When a silicon atom occupying a germanium lattice site (Si_Ge) in Cu2GeK2S4 [P2/c] (1 in 4) is calculated with WC (remark: doubtful: it includes the strain energy of another functional's geometry), the ΔE_sub is -1.17 eV.
When Br2Na4O [I4/mmm] is calculated with GGA-PBEsol, the highest Γ-point phonon frequency of the simulation cell is 404.6 cm^-1.
When a strontium atom occupying a lanthanum lattice site (Sr_La) (site 1 of 2) in In12La3Mg [P4/mmm] (1 in 6) is calculated with SG4 (remark: doubtful: it includes the strain energy of another functional's geometry), the ΔE_sub is 0.91 eV.
When a (100)-oriented AuBi2Sn surface [Pmmn] (7.8 Å film) is calculated with r²SCAN, the average nearest-neighbor distance is 2.839 Å, the extent of the slab's atomic coordinates along the surface normal is 7.427 Å and the separation of the closest pair of atoms is 2.744 Å.
When Re substituting for W in W [Im-3m] (1 in 32) is calculated with OFR2, the ΔE_sub is 0.19 eV.
When a thin (10-10)-oriented layer of GaPt2Y (about 11 Å thick (on the ordered crystal's own axes), with Pd for the outermost Pt) is calculated with GGA-PBEsol, the mean density of states in a window of roughly ±0.2 eV centred on EF is 0.543 states/eV per atom.
We ran BEEF-vdW on a neutral platinum antisite on the tantalum site (Pt_Ta) in PdPtRuTa [Pmmm] (32-atom cell) and found that its mean density of states in a window of roughly ±0.4 eV centred on EF is 0.830 states/eV per atom.
When a gallium atom occupying a zinc lattice site (Ga_Zn) (site 3 of 5) in MgS5SeZn5 [Pm] (1 in 20) is calculated with HSE (remark: doubtful: a missing or small moment may come from starting with too little spin, or none), the calculated widest gap in the density of states around EF is 2.698 eV and the calculated E_LUMO − E_HOMO is 0.000 eV.
We ran rev-vdW-DF2 on AlAs3Ga3Sb [R3m] and found that its calculated E_LUMO − E_HOMO is 0.000 eV.
When a thin (11-20)-oriented layer of Ni2PdPt (about 8 Å thick, with Fe for the outermost Pd) is calculated with HSE, the workfunction is 4.32 eV.
When a neutral hafnium-site vacancy (V_Hf) in HfN4TaZr2 [P3m1] (32-atom cell) is calculated with r²SCAN+SOC, the mean density of states in a window of roughly ±0.4 eV centred on EF is 0.232 states/eV per atom.
When a (11-20)-oriented B8 magnesium telluride surface (8.4 Å film) is calculated with GGA-PBEsol, the valence band maximum below the vacuum level is 5.78 eV.
We ran BEEF-vdW on Ta substituting for Mo in ScHfMo4 [F-43m] (1 in 16) and found that its mean density of states in a window of roughly ±0.4 eV centred on EF is 0.905 states/eV per atom.
We ran GGA-PBEsol on Mg3RhPd2Ga3 [P-62m] and found that its mean density of states in a window of roughly ±0.4 eV centred on EF is 0.416 states/eV per atom.
When a neutral Se-on-Ga antisite in In3GaTeSe3 [Pmn21] (32-atom cell) is calculated with HSE06+D3(BJ), the calculated widest gap in the density of states around EF is 0.942 eV, the calculated E_LUMO − E_HOMO is 0.942 eV, the net spin magnetization integrated over the cell is 1 μB and the largest on-site spin moment is 0.486 μB.
When a tungsten atom occupying a molybdenum lattice site (W_Mo) in MoN4TiV2 [P3m1] (1 in 4) is calculated with GGA-PBEsol, the ΔE_sub is 0.11 eV.